DFT results

[r2SCAN] RbPbClF₂ (Cmcm): calculated minimum direct band gap = 4.77 eV, calculated Eg (with SOC) = 4.33 eV
[HSE06] Cs₂Rb₃AgCl₆ (C2/m): calculated E_gap = 4.69 eV